Calculated properties

Within r²SCAN+rVV10, polar orthorhombic (Pca21) ZrO2 with Ga on 3.12% of the cation sites and F on 1.56% of the anion sites (no applied stress, one SQS realization with cell contents Zr31GaO63F) is found to have a mean q_B(Ga) of 2.01 e, a mean q_B(Zr) of 2.69 e, a mean q_B(O) of -1.34 e and a mean q_B(F) of -0.80 e.

(Ca, Zr)-codoped GaN in the rocksalt structure (4.17% and 4.17% of cation sites, respectively) (no applied stress, one SQS realization with cell contents Ga44Ca2Zr2N48) was studied in r²SCAN+rVV10, where its mean q_B(Ga) equals 1.74 e, its mean q_B(Zr) equals 2.41 e, its mean q_B(Ca) equals 1.43 e and its mean q_B(N) equals -1.75 e.

sphalerite-structure GaN:(Mg,Hf) with 25 at.% Mg and 25 at.% Hf relative to all cations (no applied stress, one SQS realization with cell contents Ga24Mg12Hf12N48) was studied in r²SCAN+rVV10, where its mean q_B(Ga) equals 1.61 e, its mean q_B(Hf) equals 2.29 e, its mean q_B(Mg) equals 1.69 e and its mean q_B(N) equals -1.80 e.

sphalerite-structure GaN:(Ca,Hf) with 25 at.% Ca and 25 at.% Hf relative to all cations (no applied stress, one SQS realization with cell contents Ga24Ca12Hf12N48) was studied in r²SCAN+rVV10, where its mean q_B(Ga) equals 1.59 e, its mean q_B(Hf) equals 2.27 e, its mean q_B(Ca) equals 1.44 e and its mean q_B(N) equals -1.73 e.

polar orthorhombic (Pca21) ZrO2 with Ga on 6.25% of the cation sites and compensating vacancies on 1.56% of the O sites (no applied stress, one SQS realization with cell contents Zr30Ga2O63) was studied in r²SCAN+rVV10, where its mean q_B(Ga) equals 2.01 e, its mean q_B(Zr) equals 2.69 e and its mean q_B(O) equals -1.34 e.

Within r²SCAN+rVV10, Ga-doped tetragonal (P42/nmc) ZrO2 with Ga on 12.5% of cation sites and compensating vacancies on 3.12% of O sites (epitaxially strained to the (001) plane of the polar phase at 0% biaxial strain, in its own lowest-energy orientation, single Zr28Ga4O62 SQS) (remark: the tetragonal cell is distorted, and is tetragonal only on average) is found to have a mean q_B(Ga) of 1.97 e, a mean q_B(Zr) of 2.69 e and a mean q_B(O) of -1.34 e.

Within r²SCAN+rVV10, wurtzite-structure GaN with 33.3% of its cation sites occupied by In ((0001) growth plane, -2% biaxial strain, disorder represented by a single quasi-random Ga32In16N48 supercell) is found to have a mean q_B(Ga) of 1.66 e, a mean q_B(In) of 1.56 e and a mean q_B(N) of -1.63 e.

Within r²SCAN+rVV10, calcium and zirconium co-doped GaN, hexagonal BN-like polymorph with planarity enforced, 25% and 25% of cation sites respectively (no applied stress, one SQS realization with cell contents Ga24Ca12Zr12N48) is found to have a mean q_B(Ga) of 1.62 e, a mean q_B(Ca) of 1.44 e, a mean q_B(Zr) of 2.30 e and a mean q_B(N) of -1.74 e.

polar orthorhombic (Pca21) Hf0.5Zr0.5O2 with Ga on 6.25% of the cation sites and compensating vacancies on 1.56% of the O sites ((001) growth plane, 0% biaxial strain, disorder represented by a single quasi-random Hf15Zr15Ga2O63 supercell) was studied in r²SCAN+rVV10, where its mean q_B(Ga) equals 2.01 e, its mean q_B(Hf) equals 2.73 e, its mean q_B(Zr) equals 2.69 e and its mean q_B(O) equals -1.35 e.

Within r²SCAN+rVV10, zinc blende GaN with Nd on 4.17% of the cation sites (stress-free, one quasi-random Ga46Nd2N48 cell) is found to have a mean q_B(Ga) of 1.65 e, a mean q_B(Nd) of 1.88 e and a mean q_B(N) of -1.65 e.

sphalerite-structure GaN:(Zn,Ti) with 25 at.% Zn and 25 at.% Ti relative to all cations (no applied stress, one SQS realization with cell contents Ga24Zn12Ti12N48) was studied in r²SCAN+rVV10, where its mean q_B(Ga) equals 1.65 e, its mean q_B(Ti) equals 2.02 e, its mean q_B(Zn) equals 1.11 e and its mean q_B(N) equals -1.61 e.

Within r²SCAN+rVV10, wurtzite GaN with compensating vacancies on 2.08% of the cation sites and compensating vacancies on 2.08% of the N sites (stress-free, Ga47N47 cell) is found to have a mean q_B(Ga) of 1.66 e and a mean q_B(N) of -1.66 e.

Within r²SCAN+rVV10, polar orthorhombic (Pca21) ZrO2 with Ga on 12.5% of the cation sites and compensating vacancies on 3.12% of the O sites (no applied stress, one SQS realization with cell contents Zr28Ga4O62) (remark: the polar phase is strongly distorted) is found to have a mean q_B(Ga) of 2.00 e, a mean q_B(Zr) of 2.68 e and a mean q_B(O) of -1.34 e.

Within r²SCAN+rVV10, wurtzite GaN with Lu on 8.33% of the cation sites ((0001) film at -1% biaxial strain, one quasi-random Ga44Lu4N48 cell) is found to have a mean q_B(Ga) of 1.66 e, a mean q_B(Lu) of 1.95 e and a mean q_B(N) of -1.68 e.

Within r²SCAN+rVV10, (Mg, Zr)-codoped GaN in the rocksalt structure (12.5% and 12.5% of cation sites, respectively) (no applied stress, one SQS realization with cell contents Ga36Mg6Zr6N48) is found to have a mean q_B(Ga) of 1.72 e, a mean q_B(Zr) of 2.39 e, a mean q_B(Mg) of 1.72 e and a mean q_B(N) of -1.80 e.

rock-salt GaN doped with 4.17 at.% Er (cation basis) (no applied stress, one SQS realization with cell contents Ga46Er2N48) was studied in r²SCAN+rVV10, where its mean q_B(Ga) equals 1.75 e, its mean q_B(Er) equals 1.98 e and its mean q_B(N) equals -1.75 e.

rock salt GaN with O on 6.25% of the anion sites and compensating vacancies on 2.08% of the cation sites (stress-free, Ga47N45O3 cell) was studied in r²SCAN+rVV10, where its mean q_B(Ga) equals 1.77 e, its mean q_B(N) equals -1.76 e and its mean q_B(O) equals -1.39 e.

layered hexagonal (held flat) GaN with Mg on 4.17% of the cation sites and Si on 4.17% of the cation sites (stress-free, one quasi-random Ga44Mg2Si2N48 cell) was studied in r²SCAN+rVV10, where its mean q_B(Ga) equals 1.71 e, its mean q_B(Mg) equals 1.71 e, its mean q_B(Si) equals 3.12 e and its mean q_B(N) equals -1.76 e.

Within r²SCAN+rVV10, wurtzite-structure GaN with 16.7% of its cation sites occupied by Y ((0001) growth plane, 0% biaxial strain, disorder represented by a single quasi-random Ga40Y8N48 supercell) is found to have a mean q_B(Ga) of 1.64 e, a mean q_B(Y) of 2.00 e and a mean q_B(N) of -1.70 e.

Within r²SCAN+rVV10, Hf0.5Zr0.5O2 in the monoclinic P21/c phase with cation-site fractions of 6.25% Ga and 6.25% Sc and a compensating O-site vacancy fraction of 3.12% (no applied stress, one SQS realization with cell contents Hf14Zr14Ga2Sc2O62) is found to have a mean q_B(Ga) of 2.00 e, a mean q_B(Hf) of 2.71 e, a mean q_B(Zr) of 2.68 e, a mean q_B(Sc) of 2.10 e and a mean q_B(O) of -1.35 e.

magnesium and zirconium co-doped GaN, hexagonal BN-like polymorph with planarity enforced, 25% and 25% of cation sites respectively (no applied stress, one SQS realization with cell contents Ga24Mg12Zr12N48) was studied in r²SCAN+rVV10, where its mean q_B(Ga) equals 1.66 e, its mean q_B(Mg) equals 1.71 e, its mean q_B(Zr) equals 2.31 e and its mean q_B(N) equals -1.83 e.

Within r²SCAN+rVV10, zinc blende Ga0.75Sc0.25N with Al on 25% of the cation sites (stress-free, one quasi-random Ga24Sc12Al12N48 cell) is found to have a mean q_B(Ga) of 1.62 e, a mean q_B(Sc) of 1.88 e, a mean q_B(Al) of 2.49 e and a mean q_B(N) of -1.90 e.

Within r²SCAN+rVV10, Sc-substituted GaN in the layered hexagonal phase, kept flat, with Sc at 33.3% cation-site occupancy (no applied stress, one SQS realization with cell contents Ga32Sc16N48) is found to have a mean q_B(Ga) of 1.68 e, a mean q_B(Sc) of 1.90 e and a mean q_B(N) of -1.75 e.

monoclinic (P21/c) Hf0.5Zr0.5O2 with Ga on 12.5% of the cation sites and compensating vacancies on 3.12% of the O sites (stress-free, one quasi-random Hf14Zr14Ga4O62 cell) was studied in r²SCAN+rVV10, where its mean q_B(Ga) equals 2.01 e, its mean q_B(Hf) equals 2.72 e, its mean q_B(Zr) equals 2.67 e and its mean q_B(O) equals -1.35 e.

(Ca, Hf)-codoped w-GaN with Ca on 12.5% and Hf on 12.5% of cation sites (no applied stress, one SQS realization with cell contents Ga36Ca6Hf6N48) was studied in r²SCAN+rVV10, where its mean q_B(Ga) equals 1.64 e, its mean q_B(Hf) equals 2.32 e, its mean q_B(Ca) equals 1.45 e and its mean q_B(N) equals -1.70 e.

Within r²SCAN+rVV10, wurtzite-structure GaN with 16.7% of its cation sites occupied by Sc ((0001) growth plane, -2% biaxial strain, disorder represented by a single quasi-random Ga40Sc8N48 supercell) is found to have a mean q_B(Ga) of 1.66 e, a mean q_B(Sc) of 1.89 e and a mean q_B(N) of -1.70 e.

rock salt GaN with Si on 18.8% of the cation sites and compensating vacancies on 6.25% of the cation sites (stress-free, one quasi-random Ga36Si9N48 cell) was studied in r²SCAN+rVV10, where its mean q_B(Ga) equals 1.75 e, its mean q_B(Si) equals 3.12 e and its mean q_B(N) equals -1.90 e.

polar orthorhombic (Pca21) Hf0.5Zr0.5O2 with Ga on 12.5% of the cation sites and compensating vacancies on 3.12% of the O sites ((111) film at 0% biaxial strain, one quasi-random Hf14Zr14Ga4O62 cell) was studied in r²SCAN+rVV10, where its mean q_B(Ga) equals 2.00 e, its mean q_B(Hf) equals 2.72 e, its mean q_B(Zr) equals 2.68 e and its mean q_B(O) equals -1.35 e.

antipolar orthorhombic (Pbca) Hf0.5Zr0.5O2 with Ga on 3.12% of the cation sites and Ta on 3.12% of the cation sites (stress-free, one quasi-random Hf15Zr15GaTaO64 cell) was studied in r²SCAN+rVV10, where its mean q_B(Ga) equals 2.02 e, its mean q_B(Hf) equals 2.73 e, its mean q_B(Zr) equals 2.69 e, its mean q_B(Ta) equals 3.04 e and its mean q_B(O) equals -1.35 e.

Within r²SCAN+rVV10, (Ca, Nb)-codoped w-GaN with Ca on 33.3% and Nb on 16.7% of cation sites (no applied stress, one SQS realization with cell contents Ga24Ca16Nb8N48) is found to have a mean q_B(Ga) of 1.60 e, a mean q_B(Nb) of 2.32 e, a mean q_B(Ca) of 1.45 e and a mean q_B(N) of -1.67 e.

Within r²SCAN+rVV10, wurtzite GaN with Sr on 12.5% of the cation sites and Ge on 12.5% of the cation sites (stress-free, one quasi-random Ga36Sr6Ge6N48 cell) is found to have a mean q_B(Ga) of 1.64 e, a mean q_B(Ge) of 2.03 e, a mean q_B(Sr) of 1.43 e and a mean q_B(N) of -1.66 e.

rock-salt Ga0.75Sc0.25N doped with 12.5 at.% Gd (cation basis) (no applied stress, one SQS realization with cell contents Ga30Sc12Gd6N48) was studied in r²SCAN+rVV10, where its mean q_B(Ga) equals 1.65 e, its mean q_B(Sc) equals 1.92 e, its mean q_B(Gd) equals 1.92 e and its mean q_B(N) equals -1.75 e.